First-principles data

r2SCAN gives Hf5Ru4Cu (P4/mmm) a small-sphere absorption in water over the 400–700 nm range of 12 μm²/μm³ and a small-sphere absorption in water over the 700–1350 nm range of 4.8 μm²/μm³.
r2SCAN predicts that Mg17In12 (I-43m, #217) has a small-sphere absorption in water over the 400–700 nm range of 5.4 μm²/μm³ and a small-sphere absorption in water over the 700–1350 nm range of 1.7 μm²/μm³.
r2SCAN+rVV10 predicts that AgInTiTe3 (P21/m) has a small-sphere absorption in water over the 400–700 nm range of 12 μm²/μm³ and a small-sphere absorption in water over the 700–1350 nm range of 3.2 μm²/μm³.
r2SCAN predicts that RhPdIn2 (P4/mmm, #123) has a small-sphere absorption in water over the 400–700 nm range of 23 μm²/μm³ and a small-sphere absorption in water over the 700–1350 nm range of 8.1 μm²/μm³.
r2SCAN gives Sr2AgGa4Al3 (P-4m2) a small-sphere absorption in water over the 400–700 nm range of 12 μm²/μm³ and a small-sphere absorption in water over the 700–1350 nm range of 5.9 μm²/μm³.
r2SCAN gives YAu4In (Cmmm, #65) a small-sphere absorption in water over the 400–700 nm range of 18 μm²/μm³ and a small-sphere absorption in water over the 700–1350 nm range of 4.5 μm²/μm³.
r2SCAN predicts that NiAuGa (Cmcm, #63) has a small-sphere absorption in water over the 400–700 nm range of 20 μm²/μm³ and a small-sphere absorption in water over the 700–1350 nm range of 5.4 μm²/μm³.
r2SCAN predicts that ZrCuAu2 (Pmmn, #59) has a small-sphere absorption in water over the 400–700 nm range of 18 μm²/μm³ and a small-sphere absorption in water over the 700–1350 nm range of 5.6 μm²/μm³.
r2SCAN gives Co4PdPt5 (P4/mmm, #123) a small-sphere absorption in water over the 400–700 nm range of 12 μm²/μm³ and a small-sphere absorption in water over the 700–1350 nm range of 3.4 μm²/μm³.
r2SCAN predicts that MnCuZn2 (P4/mmm, #123) has a small-sphere absorption in water over the 400–700 nm range of 22 μm²/μm³ and a small-sphere absorption in water over the 700–1350 nm range of 3.3 μm²/μm³.
r2SCAN predicts that MgRhPtGa (F-43m, #216) has a small-sphere absorption in water over the 400–700 nm range of 19 μm²/μm³ and a small-sphere absorption in water over the 700–1350 nm range of 7.0 μm²/μm³.
r2SCAN predicts that Sc3ZrPt2 (Pmc21, #26) has a small-sphere absorption in water over the 400–700 nm range of 17 μm²/μm³ and a small-sphere absorption in water over the 700–1350 nm range of 6.1 μm²/μm³.
r2SCAN predicts that TiPd8Cu2 (C2/m, #12) has a small-sphere absorption in water over the 400–700 nm range of 12 μm²/μm³ and a small-sphere absorption in water over the 700–1350 nm range of 2.7 μm²/μm³.
r2SCAN predicts that Mg3Pt5 (Pbam) has a small-sphere absorption in water over the 400–700 nm range of 16 μm²/μm³ and a small-sphere absorption in water over the 700–1350 nm range of 3.8 μm²/μm³.
r2SCAN predicts that Sc4Ni2RhGa (R-3m) has a small-sphere absorption in water over the 400–700 nm range of 18 μm²/μm³ and a small-sphere absorption in water over the 700–1350 nm range of 9.1 μm²/μm³.
r2SCAN predicts that Pt3Ge2 (Cmcm) has a small-sphere absorption in water over the 400–700 nm range of 15 μm²/μm³ and a small-sphere absorption in water over the 700–1350 nm range of 5.3 μm²/μm³.